First-principles data

Task: estimate the r2SCAN+rVV10 result for the reaction Si-H + CH3OH → Si-OCH3 + H2 of one molecule with one Si-H bond in hydrogenated amorphous silicon carbonitride (SiCN:H) with 39% H (modelled as Si36N22C28H54) (at one 1.49 Å bond picked as typical, with the attacked Si bonded to 2 H and 2 C, and the leaving H to 1 Si) (remark: the glass is a bond-switching model).
Answer: zero-point correction to the energy of the molecule beside the bond before it reacts (relative to the free gas and the empty glass) 0.05 eV, zero-point correction to the transition-state energy (relative to the free gas and the empty glass) -0.07 eV and zero-point correction to the reaction energy (from the free gas and the empty glass, with the by-product removed to the gas) -0.19 eV